DFT results

At the PET-OMAD-S (machine-learned potential) level, nickel diarsenide (NiAs2) (Pa-3) (on the lattice of PtAs2) shows an incompressibility of 66 GPa.
According to MACE-MPA-0 (machine-learned potential), PbHg3SeTe3 (P4/mmm) has an isotropic shear modulus μ (Hill approximation) of 13.38 GPa, an aggregate Young's modulus Y (VRH) of 35.86 GPa, an elastic stiffness coefficient c11 of 57.71 GPa, an elastic stiffness coefficient c12 of 23.56 GPa, an elastic stiffness coefficient c13 of 25.80 GPa and an elastic stiffness coefficient c33 of 72.38 GPa.